Simulation summary

Task: estimate the DFT-HSE06 result for Mn3V2O8 (space group Cmce).
Answer: calculated minimum direct band gap 3.06 eV